Computed values

O(2×2)/Ru(0001) surface with hcp-site O at 1/4 ML coverage, C atom (bonded to 3 H and C) of intact adsorbed BuPO3H2, 0.57 nm⁻² coverage by r2SCAN ΔSCF on r2SCAN+rVV10 geometries (remark: its lab check passed, but had no case like this) => EB(C 1s) (EF = 0, calibrated to one experimental line) 284.15 eV
p(2×2) asymmetric-dimer reconstruction of clean Ge(100), C atom (bonded to H, 2 C and Ru; C-C 1.42 to 1.44 Å, C-Ru 2.20 Å; one of 4 alike) of intact adsorbed Ru(EtCp)2, 0.78 nm⁻² coverage by HSE06 ΔSCF on r2SCAN+rVV10 geometries (remark: its lab check passed, but had no case like this; partly dissociated, with a bond stretched by over 18%) => BE(C 1s) relative to E_vac of the surface prior to adsorption (single-line experimental calibration) 289.98 eV
β-Si3N4(0001) slab terminated by 6.0 NH2 and 6.0 NH per square nanometer of surface, C atom (in a molecule with no bond to the surface; bonded to H, C and 2 Co) of intact adsorbed dicobalt hexacarbonyl tert-butylacetylene, 0.67 nm⁻² coverage by r2SCAN ΔSCF on r2SCAN+rVV10 geometries (remark: its lab check passed, but had no case like this; less sure, as electrons probably drifted into a level that the hole pulls down) => BE(C 1s) relative to E_vac of the surface prior to adsorption (single-line experimental calibration) 289.04 eV
clean TiN(100) surface, C atom (in C4H10O3P; bonded to 2 H and 2 C; one of 2 alike) of reacted BuPO3H2 (split into C4H10O3P (on Ti) and H (on Ti)), 0.56 nm⁻² coverage by PBEsol ΔSCF on r2SCAN+rVV10 geometries (remark: its lab check passed, but had no case like this; other products may be lower; the hole is probably overscreened in this small cell; a charge-transfer final state, so the main line may lie higher) => EB(C 1s) (EF = 0, calibrated to one experimental line) 286.11 eV
CH3-terminated Si(111) (one CH3 per surface Si atom), surface C atom (bonded to 2 H and Si, and to Ru of the adsorbate; 0.1 Å above the adsorbate-free surface's top heavy atom) beside reacted RuO4 (split into HORu (with H from the slab, on C) and 3 × O (on Si)), 0.87 nm⁻² coverage by PBEsol ΔSCF on r2SCAN+rVV10 geometries (remark: its lab check passed, but had no case like this; other products may be lower) => BE(C 1s) relative to E_vac of the surface prior to adsorption (single-line experimental calibration) 287.25 eV
NH2-terminated α-cristobalite SiO2(101) (4.9 NH2/nm²), C atom (in C4H10AlO; bonded to 3 H and Al) of the adsorbed product of the step N-H* + AlMe2(OiPr) → N-AlMe(OiPr)* + CH4, 0.61 nm⁻² coverage by PBEsol ΔSCF on r2SCAN+rVV10 geometries (remark: its lab check passed, but had no case like this; one of several forms of this termination; the surface is metastable, as it has a lower form; the product may have lower forms) => BE(C 1s) relative to E_vac of the surface prior to adsorption (single-line experimental calibration) 287.93 eV
bare Cu(100), C atom (bonded to H, 2 C and Hf; one of 5 alike) of intact adsorbed HfCp(NMe2)3, coverage 0.99 per nm² by PBEsol ΔSCF on r2SCAN+rVV10 geometries (remark: its lab check passed, but had no case like this; the hole is probably overscreened in this small cell; a charge-transfer final state, so the main line may lie higher) => EB(C 1s) (EF = 0, calibrated to one experimental line) 285.45 eV
pristine molybdenum (110) substrate, C atom (bonded to 2 F, and to 3 Mo of the surface) of intact adsorbed CF2, 0.89 nm⁻² coverage by r2SCAN ΔSCF on r2SCAN+rVV10 geometries (remark: its lab check passed, but had no case like this; at best metastable, as a reacted form is lower) => EB(C 1s) (EF = 0, calibrated to one experimental line) 286.61 eV